First-principles data

At the r2SCAN+rVV10 level, the etch step *OH + *OH → *O + H2O(g) (H2O forming from OH and a neighbouring OH; once the site has reacted with 2 HCl) on bare rutile SnO2(110) (1.29 nm² cell) (remark: sensitive to the slab's thickness) shows a O-H distance at the transition state (a bond that the reaction forms) of 1.25 Å, a scissile O–H bond length in the transition structure of 1.26 Å, an O···Sn distance in the TS, shorter of the two bonds that break of 2.12 Å, an O-Sn distance at the TS (longer of the two bonds cleaved) of 3.28 Å and a lower bound on the magnitude of the TS imaginary frequency of 1305 cm⁻¹.